Simulation summary

compound & symmetry & case & theory & remark & result \\
\hline
C & Fd-3m, No. 227 & Tc on a lattice site (TcC), net spin 2 μB at charge +1 and 1 μB at charge 0 & DD-r2SCAN & - & mass-weighted structural difference ΔQ = (Σ m_i ΔR_i²)^½ between charge states +1 and 0 0.19 amu^½ Å; maximum atomic displacement between charge states +1 and 0 0.01 angstrom \\
wurtzite GaN & P63mc & Fe on Ga's site next to Sn on Ga's site, net spin 5 μB at charge +1 and 4 μB at charge 0, in a metastable form at charge 0 & DD-r2SCAN & - & mass-weighted structural difference ΔQ = (Σ m_i ΔR_i²)^½ between charge states +1 and 0 0.95 amu^½ Å; maximum atomic displacement between charge states +1 and 0 0.09 angstrom \\
wurtzite ZnO & P63mc & N on O's site next to a vacancy of Zn, net spin 2 μB at charge +1 and 1 μB at charge 0, in a metastable form at charge +1 & DFT-HSE06 & one charge is never the lowest (negative U) & mass-weighted structural difference ΔQ = (Σ m_i ΔR_i²)^½ between charge states +1 and 0 3.52 amu^½ Å; maximum atomic displacement between charge states +1 and 0 0.23 angstrom \\
interstitial O near the interface of amorphous Al2O3 on amorphous In3GaZn2O8 & - & 2.4 Å into the amorphous In3GaZn2O8 from interface 1, bonded to 2 Ga + 1 O at charge +2, bonded to 2 Ga + 1 Zn at charge -2 & DFT-HSE06 & one site in one model; the glass itself may hold the carrier; the defect moves or rebonds away from this site; not converged with the cell's size; this method missed its lab check; includes rebonding & mass-weighted atomic displacement on charge capture or emission, ΔQ (+2/+1) 23.0 amu^½ Å \\
HfO2 & Pca21 & C on O's site, on the O site with 4 Hf neighbours at a mean 2.18 Å, net spin 0 μB at charge +6 and 1 μB at charge +5, in a metastable form at charge +6 & HISS & it has rearranged away from the named sites; one charge is never the lowest (negative U); an unsure charge correction; a lower structure may be missing & mass-weighted structural difference ΔQ = (Σ m_i ΔR_i²)^½ between charge states +6 and +5 3.12 amu^½ Å; maximum atomic displacement between charge states +6 and +5 0.28 angstrom \\
monoclinic Ga2O3 & - & N–vacancy defect pair (NO–VO), on the O site with 4 Ga neighbours at a mean 2.01 Å and the O site with 3 Ga neighbours at a mean 1.87 Å, net spin 1 μB at charge 0 and 0 μB at charge -1, in a metastable form at charge 0 & DD-r2SCAN & one charge is never the lowest (negative U) & mass-weighted structural difference ΔQ = (Σ m_i ΔR_i²)^½ between charge states 0 and -1 3.47 amu^½ Å; maximum atomic displacement between charge states 0 and -1 0.26 angstrom \\
alpha-quartz SiO2 & P3221, No. 154 & vacancy–H defect pair (V_{Si}–H_{i}), net spin 0 μB at charge -1 and 1 μB at charge -2 & DD-r2SCAN & one charge is never the lowest (negative U) & mass-weighted structural difference ΔQ = (Σ m_i ΔR_i²)^½ between charge states -1 and -2 7.20 amu^½ Å; maximum atomic displacement between charge states -1 and -2 1.12 angstrom \\
h-BN & - & H interstitial defect (H_{i}), net spin 1 μB at charge 0 and 0 μB at charge -1 & DFT-HSE06 & one charge is never the lowest (negative U) & mass-weighted structural difference ΔQ = (Σ m_i ΔR_i²)^½ between charge states 0 and -1 1.61 amu^½ Å; maximum atomic displacement between charge states 0 and -1 0.22 angstrom \\
c-Si & - & Ir on a lattice site (IrSi), net spin 1 μB at charge 0 and 0 μB at charge -1 & HISS & - & mass-weighted structural difference ΔQ = (Σ m_i ΔR_i²)^½ between charge states 0 and -1 2.15 amu^½ Å; maximum atomic displacement between charge states 0 and -1 0.11 angstrom \\
F interstitial near the amorphous HfO2/amorphous InGaZn4O7 interface & - & 4.6 Å into the amorphous HfO2 from interface 1, bonded to 2 Hf at charge +1, bonded to 3 Hf at charge -1 & DFT-HSE06 & one site in one model; a metastable level; includes a wider rearrangement of the stack; involves a charge at which the stack's own anions bond to each other; its depth differs with its charge; this method missed its lab check; includes rebonding & mass-weighted atomic displacement on charge capture or emission, ΔQ (+1/0) 27.1 amu^½ Å \\
wurtzite AlN & P63mc, No. 186 & Al-site vanadium, net spin 2 μB at charge 0 and 3 μB at charge -1 & DFT-r2SCAN & - & mass-weighted structural difference ΔQ = (Σ m_i ΔR_i²)^½ between charge states 0 and -1 0.86 amu^½ Å; maximum atomic displacement between charge states 0 and -1 0.10 angstrom \\
an O vacancy near the interface of SiO2 on Si(001) & - & 3.1 Å into the amorphous SiO2 from interface 2, at a site bonded to 2 Si & DFT-HSE06 & one site in one model; one charge is only metastable; its rebonding leaves an atom further out short of a bond; the defect moves or rebonds away from this site; not converged with the cell's size; this method missed its lab check; includes rebonding & mass-weighted atomic displacement on charge capture or emission, ΔQ (+2/0) 15.6 amu^½ Å \\
O interstitial near the amorphous HfO2/amorphous Al2O3 interface & - & 5.8 Å into the amorphous HfO2 from interface 1, bonded to 3 Hf + 1 O at charge +2, bonded to 4 Hf at charge -2 & DFT-HSE06 & one site in one model; a metastable level; includes a wider rearrangement of the stack; the defect moves or rebonds away from this site; not converged with the cell's size; its depth differs with its charge; this method missed its lab check; includes rebonding & mass-weighted atomic displacement on charge capture or emission, ΔQ (0/-1) 32.0 amu^½ Å \\
Si2N2O & Cmc21, No. 36 & O-site F (FO), net spin 0 μB at charge +1 and 1 μB at charge 0 & DFT-HSE06 & one charge is never the lowest (negative U) & mass-weighted structural difference ΔQ = (Σ m_i ΔR_i²)^½ between charge states +1 and 0 5.53 amu^½ Å; maximum atomic displacement between charge states +1 and 0 0.96 angstrom \\
alpha-Al2O3 & - & O-site C (CO), net spin 0 μB at charge +6 and 1 μB at charge +5, in a metastable form at charge +5 & HISS & it has rearranged away from the named sites; one charge is never the lowest (negative U); the same atoms are lower as another defect; an unsure charge correction & mass-weighted structural difference ΔQ = (Σ m_i ΔR_i²)^½ between charge states +6 and +5 2.88 amu^½ Å; maximum atomic displacement between charge states +6 and +5 0.39 angstrom \\
antiferrodistortive SrTiO3 & - & Ti-site Os (OsTi), net spin 1 μB at charge +3 and 2 μB at charge +2 & DFT-HSE06 & depends on the cell's size; may include a distortion of the host itself & mass-weighted structural difference ΔQ = (Σ m_i ΔR_i²)^½ between charge states +3 and +2 1.58 amu^½ Å; maximum atomic displacement between charge states +3 and +2 0.07 angstrom \\
zinc-blende SiC & - & N interstitial defect (N_{i}), net spin 1 μB at charge +2 and 0 μB at charge +1 & HISS & the spin is unsure & mass-weighted structural difference ΔQ = (Σ m_i ΔR_i²)^½ between charge states +2 and +1 0.93 amu^½ Å; maximum atomic displacement between charge states +2 and +1 0.10 angstrom \\
InGaZnO4 & P2/m & Hf on In's site next to a vacancy of Ga, with its cations ordered, on the In site with 6 O neighbours at a mean 2.19 Å, net spin 2 μB at charge 0 and 1 μB at charge -1 & DFT-HSE06 & one charge is never the lowest (negative U) & mass-weighted structural difference ΔQ = (Σ m_i ΔR_i²)^½ between charge states 0 and -1 3.25 amu^½ Å; maximum atomic displacement between charge states 0 and -1 0.22 angstrom \\
rhombohedral LAO & R$\bar{3}$c, #167 & bismuth substituting for aluminum, spin magnetic moments of 0 and 1 μB in charge states +2 and +1, respectively & DFT-r2SCAN & one charge is never the lowest (negative U) & mass-weighted structural difference ΔQ = (Σ m_i ΔR_i²)^½ between charge states +2 and +1 1.49 amu^½ Å; maximum atomic displacement between charge states +2 and +1 0.10 angstrom \\
zinc-blende Si0.5Ge0.5 & F-43m, No. 216 & Sb–vacancy defect pair (SbSi–VSi), an ordered alloy, net spin 1 μB at charge 0 and 2 μB at charge -1 & DFT-HSE06 & the same atoms are lower as another defect; the spin is unsure & mass-weighted structural difference ΔQ = (Σ m_i ΔR_i²)^½ between charge states 0 and -1 2.52 amu^½ Å; maximum atomic displacement between charge states 0 and -1 0.15 angstrom \\
cubic Y2O3 & Ia-3 & Co on Y's site, on the Y site with 6 O neighbours at a mean 2.28 Å, net spin 5 μB at charge +3 and 6 μB at charge +2 & DD-r2SCAN & the same atoms are lower as another defect; may be a broken-symmetry spin state; the spin is unsure & mass-weighted structural difference ΔQ = (Σ m_i ΔR_i²)^½ between charge states +3 and +2 2.89 amu^½ Å; maximum atomic displacement between charge states +3 and +2 0.20 angstrom \\
ZrSiO4 & I41/amd, No. 141 & O-site F (FO), net spin 1 μB at charge 0 and 0 μB at charge -1, in a metastable form at charge 0 & DD-r2SCAN & one charge is never the lowest (negative U) & mass-weighted structural difference ΔQ = (Σ m_i ΔR_i²)^½ between charge states 0 and -1 2.26 amu^½ Å; maximum atomic displacement between charge states 0 and -1 0.19 angstrom \\
zinc-blende AlAs & F-43m, No. 216 & Al-site vanadium, net spin 2 μB at charge 0 and 3 μB at charge -1 & DFT-HSE06 & - & mass-weighted structural difference ΔQ = (Σ m_i ΔR_i²)^½ between charge states 0 and -1 2.33 amu^½ Å; maximum atomic displacement between charge states 0 and -1 0.19 angstrom \\
ZB GaAs & - & Ga antisite on the As site (GaAs), net spin 3 μB at charge +1 and 2 μB at charge 0 & DD-r2SCAN & the spin is unsure & mass-weighted structural difference ΔQ = (Σ m_i ΔR_i²)^½ between charge states +1 and 0 2.44 amu^½ Å; maximum atomic displacement between charge states +1 and 0 0.11 angstrom \\